DFT results

ωB97M-V//r²SCAN+rVV10 gives the reaction O-H* + MoO2Cl2 → O-MoO2Cl* + HCl at a full inhibitor layer of butyl(dimethylamino)dimethylsilane (bound by SiMe2(nBu)(NMe2) + H* → SiC6H15* + C2H7N; 2.1 per nm²), less one molecule per cell, on amorphous SiO2 with 4.1×10¹⁴ OH/cm² (1.45 nm² surface unit cell) (remark: not checked against measurements; one patch of a glass that a learned potential made; the slab has a lower form) a ΔE‡ relative to the separated reactants of 0.15 eV, a transition-state energy relative to the adsorbed state of 0.82 eV, an adsorbed-product state energy with respect to the isolated reactants of -0.46 eV and a reaction energy from the separated reactants to the separated products of -0.05 eV.
r²SCAN+rVV10 gives the reaction [C4H9S]* + Mo(MeCp)(CO)2(NO) → [C4H9S]Mo(MeCp)(CO)(NO)* + CO (Mo(MeCp)(CO)2(NO) = dicarbonyl(methylcyclopentadienyl)(nitrosyl)molybdenum) at a full inhibitor layer of butanethiol (bound by BuSH → C4H9S* + ½ H2; 5.9 per nm²) on pristine Mo(110) (1.54 nm² surface unit cell) (remark: not checked against measurements; from a constrained structure, not a true saddle) a ΔE‡ relative to the separated reactants of 4.91 eV and a transition-state energy relative to the adsorbed state of 5.36 eV.
optB88-vdW//r²SCAN+rVV10 gives the reaction Ru(EtCp)2 → C14H17Ru* + H* (by C-H scission; Ru(EtCp)2 = bis(ethylcyclopentadienyl)ruthenium) at a full inhibitor layer of acetylacetone (enol) (bound by Hacac → C5H7O2* + ½ H2; 2.5 per nm²) on bare Ru(0001) (1.57 nm² cell) (remark: not checked against measurements; from a constrained structure, not a true saddle; the inhibitors move aside, over an unknown barrier) a ΔE‡ relative to the separated reactants of 0.04 eV, a transition-state energy relative to the adsorbed state of 1.21 eV and a transition-state destabilization by the inhibitor (positive if raised), inhibited minus uninhibited surface at their respective best sites of 1.72 eV.
ωB97M-V//r²SCAN+rVV10 predicts that the reaction O-H* + Hf(MeCp)2Me2 → O-Hf(MeCp)Me2* + MeCpH (Hf(MeCp)2Me2 = dimethylbis(methylcyclopentadienyl)hafnium) at a full inhibitor layer of acetic acid (bound by AcOH + OH* → C2H3O2* + H2O; 6.7 per nm²), less one molecule per cell, on amorphous HfO2 with 6.7 OH per nm² (1.19 nm² cell) (remark: not checked against measurements; a higher saddle may lie on the way; a surface atom is drawn up, over an unknown barrier; from a constrained structure, not a true saddle; one patch of a glass that a learned potential made; the true top may be higher) has a ΔE‡ relative to the separated reactants of 1.53 eV, a transition-state energy relative to the adsorbed state of 2.47 eV and a transition-state destabilization by the inhibitor (positive if raised), inhibited minus uninhibited surface at their respective best sites of 1.43 eV.
rev-vdW-DF2//r²SCAN+rVV10 gives the reaction [C4H10N]* + MoCl5 → Cl* + [C4H10N]MoCl4* at a full inhibitor layer of butylamine (bound by BuNH2 → C4H10N* + ½ H2; 6.1 per nm²), less one molecule per cell, on pristine W(110) (1.48 nm² surface unit cell) (remark: not checked against measurements; the top may be a constrained point on the way into the layer) a ΔE‡ relative to the separated reactants of -0.57 eV.
HSE06-D3(BJ)//r²SCAN+rVV10 gives the reaction Ru(PhEt)(Et-chd) → Ru(PhEt)* + Et-chd (Ru(PhEt)(Et-chd) = (1-ethyl-1,4-cyclohexadiene)(ethylbenzene)ruthenium) at a full inhibitor layer of acetic acid (bound by AcOH + NH2* → C2H3O2* + NH3; 4.3 per nm²) on a-Si3N4 with 4.3 NH2/nm² and 4.3 NH/nm² (1.16 nm² surface unit cell) (remark: not checked against measurements; from a constrained structure, not a true saddle; its edge-sharing tetrahedra may be unusually reactive; one patch of a glass that a learned potential made; the products lie above the transition state; the slab has a lower form) a ΔE‡ relative to the separated reactants of 1.77 eV and a transition-state destabilization by the inhibitor (positive if raised), inhibited minus uninhibited surface at their respective best sites of 0.95 eV.
r²SCAN+rVV10 predicts that the reaction [C4H7O]* + Ru(tmm)(CO)3 → [C4H7O]Ru(tmm)(CO)2* + CO (Ru(tmm)(CO)3 = tricarbonyl(trimethylenemethane)ruthenium) at a full inhibitor layer of butanal (bound by butanal → C4H7O* + ½ H2; 5.6 per nm²) on bare TiN(100) (1.78 nm² cell) (remark: not checked against measurements; an unconfirmed saddle) has a ΔE‡ relative to the separated reactants of 2.42 eV.
r²SCAN+rVV10 gives the reaction O-[C4H11Si]* + MoCl5 → O-MoCl4* + [C4H11Si]Cl at a full inhibitor layer of butylsilane (bound by SiH3(nBu) + H* → SiC4H11* + H2; 2.7 per nm²) on amorphous Al2O3 with 7.2×10¹⁴ OH/cm² (1.11 nm² surface unit cell) (remark: not checked against measurements; an unconfirmed saddle; one patch of a glass that a learned potential made; the slab has a lower form) a ΔE‡ relative to the separated reactants of -0.42 eV and a transition-state energy relative to the adsorbed state of 0.63 eV.
rev-vdW-DF2//r²SCAN+rVV10 gives the reaction Hf(NEtMe)4 → Hf(NEtMe)3* + NEtMe* (Hf(NEtMe)4 = tetrakis(ethylmethylamido)hafnium) at a full inhibitor layer of butanethiol (bound by BuSH → C4H9S* + ½ H2; 6.1 per nm²) on pristine Cu(111) (1.48 nm² surface unit cell) (remark: not checked against measurements; a higher saddle may lie on the way; a surface atom is drawn up, over an unknown barrier; from a constrained structure, not a true saddle; includes a rearrangement of the surface; the top may be a constrained point on the way into the layer) a ΔE‡ relative to the separated reactants of 2.14 eV and a transition-state destabilization by the inhibitor (positive if raised), inhibited minus uninhibited surface at their respective best sites of 3.01 eV.
PBE0-D3(BJ) on r²SCAN+rVV10 geometries predicts that the reaction Si-N + HF → Si-F + H-N of one molecule with one Si-N bond in H-containing amorphous SiOCN (11 at.% H, simulated as Si40O40N18C10H14) (minimum over the sampled bonds of this type) (remark: barely checked against measurements; the glass is a bond-switching model; probably about 0.2 eV too low, to judge by coupled cluster on molecules; the molecule may have easier ways to react) has a saddle-point energy (isolated molecule + pristine glass taken as zero) of 0.02 eV.
r²SCAN+rVV10 predicts that the reaction Si-H* + Hf(MeCp)2Me2 → Si-Hf(MeCp)2Me* + CH4 (Hf(MeCp)2Me2 = dimethylbis(methylcyclopentadienyl)hafnium) on Si(100)-(2×1), with one H on each dimer atom (1.18 nm² cell) (remark: this method missed its lab check on barriers) has a ΔE‡ relative to the separated reactants of 0.45 eV.
r²SCAN+rVV10 gives the reaction Si-O + H2O → Si-OH + H-O of one molecule with one Si-O bond in P2O5-SiO2 glass with an atomic ratio Si:P of 8:1 (model composition Si32P4O74) (one bond chosen as representative, 1.62 Å long, coordination 4 O at the attacked Si and 2 Si at the leaving O, angle at that O 148°) (remark: barely checked against measurements; the glass is a bond-switching model; probably about 0.2 eV too low, to judge by coupled cluster on molecules) a saddle-point energy (isolated molecule + pristine glass taken as zero) of 1.44 eV and an activation energy Ea from the lowest-energy pre-reaction state at the bond of 1.70 eV.
rev-vdW-DF2//r²SCAN+rVV10 predicts that the reaction O-H* + HfCl4 → O-HfCl3* + HCl at a full inhibitor layer of (dimethylamino)trimethylsilane (bound by SiMe3(NMe2) + H* → SiC3H9* + C2H7N; 3.4 per nm²), less one molecule per cell, on amorphous TiO2 with 4.1×10¹⁴ OH/cm² (1.46 nm² surface unit cell) (remark: not checked against measurements; one patch of a glass that a learned potential made) has a ΔE‡ relative to the separated reactants of -0.54 eV, a transition-state energy relative to the adsorbed state of 0.80 eV, a transition-state destabilization by the inhibitor (positive if raised), inhibited minus uninhibited surface at their respective best sites of 0.63 eV, an adsorbed-product state energy with respect to the isolated reactants of -0.77 eV and a reaction energy from the separated reactants to the separated products of -0.55 eV.